YbPdAs (P63/mmc)
functional: DFT-r2SCAN
formation energy: -1.1 eV/atom

Mn2VF6 (P42/mnm)
functional: DFT-r2SCAN
density: 3.94 g/cm³
energy above competing phases: 2 meV/atom
cohesive energy: 4.76 eV/atom

LiTlO2 (I41/amd)
functional: DFT-PBE
volume: 12 Å³/atom

Cs3Ca2MgBi3 (Pmmn)
functional: r2SCAN+rVV10
volume: 42 Å³/atom

BaCdS2 (P3121)
functional: HSEsol
computed band gap: 3.1 eV

Rb2CuFeCl6 (R-3m)
functional: r2SCAN+rVV10
density: 3.50 g/cm³
energy above competing phases: -17 meV/atom
cohesive energy: 3.44 eV/atom

L21 Fe2VSi
functional: DFT-r2SCAN
density: 7.11 g/cm³
energy above competing phases: -22 meV/atom
cohesive energy: 5.03 eV/atom
states at Fermi level: 0.36 per eV per atom

Bi2O2Te (I4/mmm)
functional: r2SCAN+rVV10
volume: 20 Å³/atom

Y3Mg3FeSb2 (P-62m)
functional: DFT-PBE
largest atomic moment: 2.32 μB
magnetisation: 0.00 T
size of the spin polarisation at Fermi level: 0.0 %
lead of parallel spins over the best other order: -141 meV per magnetic atom

TiPtAs (P-62m)
functional: r2SCAN+rVV10
net magnetic moment: 0.0 μB/atom

CdGeO3 (C222)
functional: DFT-r2SCAN
density: 4.84 g/cm³
energy above competing phases: 138 meV/atom
cohesive energy: 4.20 eV/atom
measured: CdGeO3 (diopside type, C2/c): density 5.7 g/cm³ (direct density measurement)

InIrF6 (R-3)
functional: DFT-r2SCAN
net magnetic moment: 0.0 μB/atom

V3N2 (R-3)
functional: DFT-PBE
shear modulus: 138.6 GPa
Young's modulus: 351 GPa

ScCuSi (Pnma)
functional: DFT-PBE
density: 4.80 g/cm³
energy above competing phases: 8 meV/atom
cohesive energy: 4.73 eV/atom
states at Fermi level: 0.34 per eV per atom
measured: density 4.81 g/cm³ (TiNiSi type, X-ray density, X-ray diffraction)

Mo3Ni3BP2 (P-62m)
functional: DFT-r2SCAN
formation energy: -0.4 eV/atom

Be2CrO4H (P-3m1)
functional: r2SCAN+rVV10
net magnetic moment: 0.0 μB/atom